DFT results

a single Sb adatom on bare GaN(10-10); transition-state theory on rev-vdW-DF2 with r2SCAN+rVV10's prefactor (remark: the same calculation in r2SCAN+rVV10 missed its lab check on barriers); rate per path of hopping in the easiest direction (25 °C) 0.081 s⁻¹; rate per path of hopping in the easiest direction (100 °C) 42 s⁻¹; rate per path of hopping in the easiest direction (250 °C) 51000 s⁻¹; rate per path of hopping in the easiest direction (400 °C) 2.7e+06 s⁻¹
TiN(111)/orthorhombic Hf0.5Zr0.5O2/TiN(111) stack, Ti atom (bonded to 3 N at 2.07 to 2.11 Å and 1 O at 2.15 Å; 4.1 Å from the defect's centre; in the electrode's outer plane that the polarization points away from) at F on O's site (1.4 Å outside the electrode's outer plane that the polarization points away from) in a stack; r²SCAN (remark: one small model of the interface; atoms move off their sites; the stack's own moments are left out); Bader charge of Ti (ground state) 1.36 e
pristine copper (111) surface, one impact of a neutral 25 eV F atom, incident along the normal, on a line that passes 0.71 Å from Cu at the top and 1.90 Å from Cu at the top, slab at 0 K, depths below the host's highest atom, negative above it; r2SCAN molecular dynamics (remark: one trajectory, not a mean); kinetic energy of the projectile (at 0.5 fs) 26.96 eV; kinetic energy of the projectile (at 4.3 fs) 28.15 eV; kinetic energy of the projectile (at 8 fs) 28.13 eV; kinetic energy of the projectile (at 12.1 fs) 14.13 eV; kinetic energy of the projectile (at 12.8 fs) 11.50 eV; kinetic energy of the projectile (at 17.7 fs) 14.90 eV
amorphous In-Ga-Zn oxide (In:Ga:Zn = 5:1:3), In atom (bonded to 6 O at 2.10 to 2.31 Å), defect-free, quenched sample 5; r2SCAN with semicore states (remark: such values missed their lab check, which had only other elements; a learned potential made the glass); quadrupole coupling C_Q of ¹¹⁵In -147 MHz
bare (001) surface of C54-TiSi2, surface Ti atom (bonded to 8 Si, and to I of the adsorbate; level with the adsorbate-free surface's top heavy atom; one of 2 alike) beside intact adsorbed TiI4, coverage 0.64 per nm²; r2SCAN ΔSCF on r2SCAN+rVV10 geometries (remark: its lab check passed, but had no case like this; the thin slab distorts; the surface is metastable, as it has a lower form; partly dissociated, with a bond stretched by over 18%; its calibration, in a metal, may not carry over); core-level Ti 2p3/2 binding energy (from the Fermi level, calibrated to one measured line) 453.99 eV
fluorine-on-oxygen substitutional defect in amorphous indium-gallium-zinc oxide (In:Ga:Zn molar ratio of 1:1:4); HSE06 (remark: a learned potential made the glass; not checked against measurements; the sites that gave a value needn't be typical); standard deviation over sites of the Fermi level, counted upwards from the conduction band minimum, at which the ion takes two electrons and parts into a neutral O vacancy and a distant ion (charge +1) 0.20 eV
amorphous ternary oxide containing indium and gallium in a mole ratio of 1 to 1, O atom (bonded to 2 In and 2 Ga; 2.85 Å from the defect) at an O vacancy (charge +2; the missing O was bonded to 3 In and 1 Ga; nearest metals In at 2.4 Å, In at 2.4 Å, Ga at 2.5 Å, In at 2.6 Å and Ga at 3.1 Å); r²SCAN (remark: not checked against measurements; a learned potential made the glass; includes a lasting rearrangement of the glass; without the cell's charged background, about 0.2 eV higher per unit of positive charge; with the core hole its sign may differ); initial-state O 1s binding-energy shift (relative to its element's mean in the defect-free film) 0.30 eV; initial-state O 1s binding-energy shift (relative to the same atom without the defect) -0.03 eV
wurtzite ZnO in P63mc, Ag on Zn's site next to F on O's site, charge +1, spin 1/2, about Cs symmetry, nucleus: O with 4 Zn at 1.94 to 2.04 Å, 3.04 Å from the atom with the most spin; r2SCAN on HSE06 geometries; quadrupole coupling eQVzz/h of ¹⁷O -0.40 MHz; net spin on the atom (in its Voronoi cell) 0.015 electrons
ZrO2 in Pca2_1, polar orthorhombic structure, axes b < c < a, in tension along [001], other stresses relaxed; PBEsol; true tensile stress (at 8.8% tensile strain) 21.2 GPa; true tensile stress (at 9.1% tensile strain) 20.9 GPa; true tensile stress (at 9.4% tensile strain) 20.5 GPa; true tensile stress (at 10% tensile strain) 17.8 GPa
bixbyite In2O3 in Ia-3, substitutional W on the In site adjacent to substitutional Al on the In site, charge +3, on the In site with 6 O at 2.13 to 2.23 Å; r²SCAN; Bader charge of In (one atom 4.4 Å from the defect's centre) 1.93 e; Bader charge of In (one atom 4.5 Å from the defect's centre) 1.93 e; Bader charge of In (one atom 4.9 Å from the defect's centre) 1.93 e
the aqueous cleavage of the Si-Si bond of SiH(OSiH3)(SiH3)-SiH3 (a cluster model of silicon's native oxide) by F⁻ with NH4⁺, 3 further explicit waters, etchant at 1 mol/L, its parts already together, associative path; ωB97M-V/C-PCM//B3LYP-D4 (remark: this method missed its lab check; no saddle was found, so a constrained structure stands in for it); Gibbs energy of the first transition state relative to the separated reactants (Si-F forms, 25 °C) 47.0 kJ/mol; Gibbs energy of the second transition state relative to the separated reactants (Si-Si breaks, 25 °C) 77.0 kJ/mol
an O vacancy holding one H in amorphous In-Al-Zn oxide (In:Al:Zn = 3:1:2), charge 0, with H bonded to In at 1.80 Å, In at 2.17 Å, and 2.63 Å from the nearest O; r²SCAN (remark: a learned potential made the glass); Bader charge of H -0.44 e
clean tungsten (110) surface, reaction F* + SiF3* → SiF4 (ligand's removal by a reducing agent's fragment; following SiF4 → SiF3* + F*; the grafted Si is bonded to three W of the surface), 1.13 nm² cell; r2SCAN+rVV10 (remark: the saddle covers only part of the step); zero-point correction to the activation barrier -0.01 eV
elementary step Al(hfac)* → Al* + hfac* on the Rh(100) surface, hfac: hexafluoroacetylacetonate; RPBE//rev-vdW-DF2 (remark: a lower path, on which other bonds change too, may exist); activation barrier from the adsorbed reactant 1.27 eV
Al(CH3)2Cl* ⟶ Al(CH3)Cl* + CH3* on Al/Sc-terminated Al3Sc(111) with a prior CH3 areal density of 8.6 per nm², 1.16 nm² cell; r2SCAN+rVV10//rev-vdW-DF2 (remark: the same calculation in rev-vdW-DF2 missed its lab check on clean surfaces' barriers); activation barrier from the adsorbed reactant 2.20 eV; energy of the transition state relative to the gas-phase reactant 1.51 eV
Al,Nb-codoped polar orthorhombic HfO2 (Pca2₁) with 6.25% Al and 6.25% Nb on the cation sites, (001) film at -2% biaxial strain, one quasi-random Hf28Al2Nb2O64 cell, uniform polarization reversal with oxygen crossing the cation planes, through Pbcm; r2SCAN+rVV10; mean travel of the anions relative to the cations 0.714 Å; effective charge of an anion over its travel -1.97 e
beta-SiC, C-site vacancy adjacent to substitutional P on the Si site, 3C polytype, charge +2, spin 1/2, about C3v symmetry, nucleus: Si with 4 C at 1.88 to 1.91 Å, 6.27 Å from the atom with the most spin, mean of 3 alike; HSE06; net spin on the atom (in its Voronoi cell) 0.005 electrons; net p spin on the atom (in its PAW sphere) 0.002 electrons; net d spin on the atom (in its PAW sphere) 0.001 electrons
V_O with NH added, near the amorphous SiO2/amorphous InGaZnO4 interface, 1.6 Å into the amorphous SiO2 from interface 1; r²SCAN (remark: one site in one model; not checked against measurements); passivation reaction energy (negative if exothermic) exchanging atoms with N2 molecules and H2 molecules (Fermi level at mid-gap of amorphous InGaZnO4) -0.63 eV; passivation reaction energy (negative if exothermic) from NH3, releasing H2 (Fermi level at mid-gap of amorphous InGaZnO4) 0.36 eV
bare NiSi(010), in the setting Pnma, whose b is the shortest axis, I atom (bonded to 2 Ni of the surface) of reacted HfI4 (split into HfI2 (on Ni and Si), I (on Ni) and I (on Si)), coverage 0.89 per nm²; PBEsol ΔSCF on r2SCAN+rVV10 geometries (remark: not checked against measurements; the thin slab distorts; the surface is metastable, as it has a lower form; other products may be lower); core-level I 3d5/2 binding-energy shift (relative to I bonded to Hf in gaseous HfI4, after adding the adsorbate-free surface's work function) -2.58 eV
amorphous ternary oxide containing indium and gallium in a mole ratio of 2 to 1, O atom (bonded to 2 In and 2 Ga; 2.40 Å from the defect) at an O vacancy holding one H (charge -1; as H on metal; the missing O was bonded to 1 In and 2 Ga; nearest metals Ga at 1.8 Å, Ga at 2.0 Å, In at 2.4 Å, Ga at 2.8 Å and In at 3.1 Å); LAK on r2SCAN geometries (remark: such values missed their lab check; a learned potential made the glass; it may ionize in a larger cell; metals trap two of the electrons, and in HSE06 such forms are almost never as stable as charge +1); quadrupole coupling C_Q of ¹⁷O 1.56 MHz
Ge-Si bond oxidation by H2O2 + HCl in water (SiGe, cluster model GeH2(SiH3)-SiH3), 3 further explicit waters, etchant at 1 mol/L, its parts already together, one-step oxidation; r2SCAN-D4/SMD//B3LYP-D4 (remark: this method missed its lab check; the change with temperature is unreliable; another saddle is lower in this method; ωB97M-V's barriers for Ge and SiGe are far above those from measured etch rates); log10 of the Eyring rate per bond in s⁻¹ (80 °C, 1 mol/L of preassociated etchant) -3.3
MgF2(110), ligand transfer F* + BCl3 → Cl* + BFCl2, which hands Cl to a top Mg atom (originally bonded to 5 F; already with 1 Cl in place of as many F), 1.58 nm² cell; rev-vdW-DF2//r2SCAN+rVV10 (remark: r2SCAN+rVV10 missed its lab check on barriers; a lower path may exist); activation barrier (from the adsorbed state) 0.96 eV; transition-state energy (relative to the separated reactants) 0.18 eV; reverse barrier (from the adsorbed products) 0.27 eV
interstitial oxygen close to the interface between Al2O3 and GaN(0001), 2.2 Å into the GaN from interface 1, the Ga face, (0001), of GaN against Al2O3, bonded to 4 Ga at charge +2, bonded to 3 Ga at charge -2; r²SCAN (remark: one site in one model; not converged with the cell's size; the same calculation in HSE06 missed its lab check); effective correlation energy U (charge -1) -1.17 eV
a free-standing (112) film of 10 cation layers cut from tetragonal (P42/nmc) HfO2, indexed on a 3.6 × 3.6 × 5.2 Å cell, bare; r2SCAN+rVV10 (remark: the same calculation in HSE06 missed its lab check; it may have no barrier to the lower form; only metastable; the k-mesh can miss a band edge); ionisation energy (from the bulk band edge, mean of both faces) 7.32 eV